Computed values

[B2GP-PLYP-D3(BJ)//ωB97X-D3(BJ)] gas-phase ion-pair formation e⁻ + Rh(EtCp)(C2H4)2 → Rh(EtCp)(C2H4)⁻ + C2H4⁺ + e⁻ (remark: not checked against measurements): thermochemical threshold energy at 0 K = 11.24 eV
[transition-state theory on ωB97M-V//PBE0-D3(BJ)] gas-phase reaction Ta(vinyl)Cl4 → TaHCl4 + C2H2 (remark: not checked against measurements; the saddle lies below the separated products): log10 of the high-pressure rate constant in s⁻¹ (200 °C) = -5.2, log10 of the high-pressure rate constant in s⁻¹ (300 °C) = -2.0, log10 of the high-pressure rate constant in s⁻¹ (400 °C) = 0.3